Calculations on Y8Ge5Sb (I-4, tetragonal) with r²SCAN yield an electronic DOS at the Fermi energy of 0.57 per eV per atom.

With r²SCAN, we obtain for Heusler GaZrNi2 (Fm-3m, cubic) an electronic DOS at the Fermi energy of 0.80 per eV per atom.

With r²SCAN, we obtain for ordered Mg0.5Zn0.5Ag (Fm-3m, cubic) an electronic DOS at the Fermi energy of 0.25 per eV per atom.

Calculations on RhRuCa2Si2 (P-4m2, tetragonal) with r²SCAN yield an electronic DOS at the Fermi energy of 0.47 per eV per atom.